Computed values

Task: estimate the r²SCAN+rVV10 result for a surface Ga atom (bonded to 4 O; 1.2 Å below the surface's top heavy atom; one of 4 alike) of pristine surface of amorphous InGaZnO4 (remark: one small patch, and a learned potential made the glass).
Answer: length of the shortest gallium–oxygen bond 1.78 Å and largest bond length d(Ga–O) 1.92 Å